Calculated properties

We ran r2SCAN+rVV10 on the (103) facet of NdGaCl4 (I4_1/amd, no. 141) and found that its E_surf is 0.3 J m-2.
When the (01-1) surface of Mg2HfSn3I14 (P1) is calculated with r²SCAN, the E_surf is 0.1 J m-2.
When the (0001) surface of MgTiGe3O9 (R-3) is calculated with r²SCAN, the E_surf is 1.0 J m-2.
When the (110) facet of ScMg3 (I-43m, no. 217) is calculated with r²SCAN, the E_surf is 0.9 J m-2.
When the (011) surface of K4SiSe2S2 (P21212) is calculated with r2SCAN+rVV10, the E_surf is 0.3 J m-2.
When the (201) facet of MoSn15Ge16Si32 (P-4, no. 81) is calculated with r²SCAN (remark: may be polar), the E_surf is 1.2 J m-2.
When the (103) facet of Pd2Al (I4/mmm, no. 139) is calculated with r²SCAN, the E_surf is 1.6 J m-2.
When the (105) facet of ThCr2Si2-type NdIr2Si2 is calculated with r²SCAN, the E_surf is 1.8 J m-2.
We ran r²SCAN on the (110) facet of CaRu2B2 (Fddd, no. 70) and found that its E_surf is 1.8 J m-2.
When the (11-20) surface of rhombohedral BiAlO3 (R3c) is calculated with r2SCAN+rVV10 (remark: perhaps lowered by a distortion), the E_surf is 1.3 J m-2.
When the (10-11) surface of Ta8C5 (P63mc) is calculated with r²SCAN, the E_surf is 2.8 J m-2.
We ran r²SCAN on the (001) facet of Mn2RuIr3 (P4/mmm, no. 123) and found that its E_surf is 2.8 J m-2.
We ran r²SCAN on the (100) facet of Ag23InS8Br8 (C2, no. 5) and found that its E_surf is 0.2 J m-2.
When the (001) facet of Ac3Sb2N (Pnma, no. 62) is calculated with r²SCAN, the E_surf is 0.7 J m-2.
When the (130) facet of YPt2Cu7Au3 (Imm2, no. 44) is calculated with r²SCAN, the E_surf is 1.4 J m-2.
When the (001) surface of TiGe23N32 (C2/m) is calculated with r²SCAN, the E_surf is 1.8 J m-2.
When the (100) facet of CuTa2O6 (Immm, no. 71) is calculated with r2SCAN+U (remark: may be polar), the E_surf is 1.2 J m-2.
We ran r²SCAN on the (331) surface of HfPdAuIn (F-43m) and found that its E_surf is 1.4 J m-2.
When the (301) facet of TiPd8 (I4/mmm, no. 139) is calculated with r²SCAN, the E_surf is 1.6 J m-2.
When the (101) facet of Na3AuO3 (P4_2/mnm, no. 136) is calculated with r²SCAN, the E_surf is 0.6 J m-2.
When the (102) facet of CuAgAl (P2/m, no. 10) is calculated with r²SCAN, the E_surf is 0.9 J m-2.
When the (01-12) facet of Zr5CN4 (R-3m, no. 166) is calculated with r²SCAN, the E_surf is 2.0 J m-2.
We ran PBEsol on the (311) facet of YPt4Zn (F-43m, no. 216) and found that its E_surf is 1.7 J m-2.
We ran PBEsol on the (100) surface of Ti2Ir2PtZn (C2/m) and found that its E_surf is 2.4 J m-2.